Calculations on tetragonal Ba2SbVN4 [P4mm] with PET-MAD-S 1.6 (machine-learned potential) (remark: without LO-TO splitting) yield an ω_max(Γ) of 843 cm⁻¹.